| crystal | space group | case | theory | remark | result |
|---|---|---|---|---|---|
| Nb5Ir7 | Pmm2 | -2.4% strain applied along the [010] axis | DFT-r2SCAN | - | distance from Ir to its farthest first-shell neighbor 2.887 Å; average transverse strain 0.755 % |
| Mn3IrRhSe8 | Cm | external pressure of 1 GPa | DFT-PBEsol | not the ground state | distance from Ir to its farthest first-shell neighbor 2.498 Å; ΔV/V -4.762 % |
| IrSbP | P2_1/c | (001) biaxial strain, ε = -0.8% | DFT-HSE06 | - | distance from Ir to its farthest first-shell neighbor 2.821 Å; strain perpendicular to the (001) plane 0.428 % |
| CoPd2IrGe8 | C2 | external pressure of 9 GPa | DFT-r2SCAN | - | distance from Ir to its farthest first-shell neighbor 2.709 Å; ΔV/V -5.629 % |
| PtSn4-type IrSn4 | - | -2% strain applied along the [001] axis | DFT-r2SCAN | - | distance from Ir to its farthest first-shell neighbor 2.766 Å; average transverse strain 0.579 % |
| Hf2FeIr3 | Cmmm | - | DFT-PBEsol | - | distance from Ir to its farthest first-shell neighbor 2.948 Å |
| IrCo6Ni5 | Cmmm | - | DFT-r2SCAN | - | distance from Ir to its farthest first-shell neighbor 2.568 Å |
| ZrTiIr | Imma | +1% biaxial strain in the (001) plane | DFT-r2SCAN | - | distance from Ir to its farthest first-shell neighbor 3.193 Å; strain perpendicular to the (001) plane -0.959 % |
| IrPtRh4Ni2Al8 | Imm2 | -4.5% strain applied along the [001] axis | DFT-r2SCAN | - | distance from Ir to its farthest first-shell neighbor 3.184 Å; average transverse strain 2.601 % |
| LaYIr2Zn | Pmmn | external pressure of 3 GPa | DFT-r2SCAN | - | distance from Ir to its farthest first-shell neighbor 3.069 Å; ΔV/V -2.395 % |
| RuIr3O8 | Immm | (100) biaxial strain, ε = -1% | DFT-r2SCAN | - | distance from Ir to its farthest first-shell neighbor 1.999 Å; strain perpendicular to the (100) plane 0.649 % |
| IrMn3Ag2 | Pm | (001) biaxial strain, ε = -1% | DFT-PBEsol | - | distance from Ir to its farthest first-shell neighbor 2.924 Å; strain perpendicular to the (001) plane 1.200 % |